When a surface Ir atom (bonded to 9 Ir, and to S of the adsorbate; 1.2 Å below the adsorbate-free surface's top heavy atom) beside adsorbed atomic S on p(2×2)-O/Ir(111) (0.25 ML, fcc hollow) (surface coverage 0.98 nm⁻²) is calculated with PBEsol ΔSCF on r2SCAN+rVV10 geometries, the Ir 4f7/2 core-level binding energy relative to E_F (calibrated against one experimental peak) is 60.45 eV and the ΔE_B(Ir 4f7/2) relative to the substrate line is -0.35 eV.